1. AgAl2Se4 (P-42m): DFT-LDA formation energy -0.6 eV per atom
2. Nb6FeAl2 (P-62m): OFR2 (remark: doubtful: it includes the strain energy of another functional's geometry) formation energy -0.2 eV per atom